DFT results

Si4O5N2/Si(001), O atom (bonded to 2 Si at 1.68 Å with an angle of 145°; 3.7 Å from the defect's centre; 2.7 Å into the amorphous Si4O5N2 from the interface) at interstitial H (charge +1; 4.9 Å into the amorphous Si4O5N2 from the interface) in a stack by HSE06 ΔSCF (remark: atoms' shifts narrowly missed their lab check; one small model of the interface) => O 1s chemical shift relative to the same atom in the absence of the defect 0.47 eV
Al(C2H5)2Cl(ads) on IrAl(110) with Al/Ir termination by RPBE//rev-vdW-DF2 (remark: the same calculation in rev-vdW-DF2 missed its lab check) => adsorption energy, with more negative values meaning stronger binding -0.77 eV, reaction energy to form it from solid aluminum and gaseous CH4, HCl and H2 1.37 eV
bare (0001) surface of α-Al2O3, ordered monolayer of the amine C12H27N (R-NH2 → RNH2*, R = dodecyl), 5.11 molecules per nm², 1 per cell by rev-vdW-DF2 => n(gauche) for the tail bonds 0 per cell, mean number of adsorbate–substrate bonds 1 per molecule, length of the bond between the molecule's nitrogen atom and the surface aluminum atom 2.03 Å
amorphous phase of In-Ga-Zn-O with 2:1:3 cation stoichiometry, In atom (bonded to 5 O and 1 H; to 6 O without the defect; 1.95 Å from the defect) at an O vacancy holding one H (charge +1; as H on metal; the missing O was bonded to 2 In and 1 Zn; nearest metals Zn at 1.8 Å, In at 2.0 Å, In at 2.3 Å, In at 3.3 Å and Zn at 3.5 Å) by HSE06 on r2SCAN geometries (remark: such values missed their lab check, which had only other elements; a learned potential made the glass) => ¹¹⁵In C_Q 241 MHz
amorphous phase of In-Ga-Zn-O with 2:2:1 cation stoichiometry, O atom (bonded to 2 In and 1 Zn; 2.92 Å from the defect) at interstitial H (charge -1; as a hydroxyl; nearest metals Zn at 2.6 Å, In at 2.7 Å, In at 2.8 Å, In at 3.0 Å and Ga at 3.2 Å) by r²SCAN (remark: such values missed their lab check; a learned potential made the glass; metals trap two of the electrons, and in HSE06 such forms are almost never as stable as charge +1; includes a lasting rearrangement of the glass) => ¹⁷O quadrupolar coupling constant C_Q 5.24 MHz, electric-field-gradient (EFG) asymmetry η 0.24
the gas-phase dissociative ionization e⁻ + SnF4(OH2) → SnF4 + H2O⁺ + 2 e⁻ by r2SCAN-D4//ωB97X-D3(BJ) (remark: not checked against measurements) => 0 K thermochemical threshold energy 13.12 eV
gas-phase reaction [Cu(OEt)]2 → 2 Cu(OEt) by a collision-limit estimate on PBE0-D3(BJ) (remark: not checked against measurements) => log10 of the upper limit to the high-pressure-limit rate constant (s⁻¹) at 200 °C -4.5, log10 of the upper limit to the high-pressure-limit rate constant (s⁻¹) at 300 °C -0.4, log10 of the upper limit to the high-pressure-limit rate constant (s⁻¹) at 400 °C 2.6
amorphous In-Ga-Zn oxide (In:Ga:Zn = 1:2:1), O atom (bonded to 2 In and 1 Ga at 1.83 to 2.09 Å), defect-free, quenched sample 1 by HSE06 on r2SCAN geometries (remark: such values missed their lab check; a learned potential made the glass) => ¹⁷O quadrupolar coupling constant C_Q 5.50 MHz